{"compound": "Rh3Ge2", "space_group": "P-3m1", "method": "PET-MAD-S 1.6 (machine-learned potential)", "V/N [Å³ per atom]": 14.9}